We ran PBEsol on HSE06 geometries on a C atom occupying an O lattice site (C_O) in beta-Ga2O3 (charge +1, spin 1/2, on the O site with 3 Ga at a mean 1.87 Å, about Cs symmetry, nucleus: Ga with 5 O at 1.90 to 2.07 Å, 2.99 Å from the atom with the most spin) (remark: this charge is never the stable one) and found that its e²qQ/h for ⁶⁹Ga is 22.7 MHz and its N↑ − N↓ in the atom's Voronoi cell is 0.006 electrons.
We ran HSE06 hybrid DFT on the vacancy-vacancy pair (Va_In–Va_O) in ZnGaInO4 in P2/m (Ga and Zn ordered in rows, charge 0, spin 1/2, on the In site with 6 O at a mean 2.19 Å and the O site with 3 In and 1 Zn at a mean 2.12 Å, about Cs symmetry, nucleus: Ga with 5 O at 1.87 to 2.17 Å, 4.81 Å from the atom with the most spin, mean of 2 alike) and found that its e²qQ/h for ⁶⁹Ga is 8.62 MHz, its η_EFG is 0.55 and its N↑ − N↓ in the atom's Voronoi cell is 0.000 electrons.
We ran HSE06 hybrid DFT on a Ti interstitial (Ti_i) in wurtzite GaN (charge +2, spin 1, about C3v symmetry, nucleus: Ga with 4 N at 1.94 to 1.97 Å, 4.08 Å from the atom with the most spin, mean of 3 alike) and found that its e²qQ/h for ⁶⁹Ga is 13.3 MHz, its η_EFG is 0.08, its N↑ − N↓ in the atom's Voronoi cell is 0.002 electrons, its l = 0 projected spin population in the atom's PAW sphere is -0.001 electrons, its PAW-sphere p spin population of the atom is -0.001 electrons and its integrated d spin density inside the atomic PAW sphere is 0.002 electrons.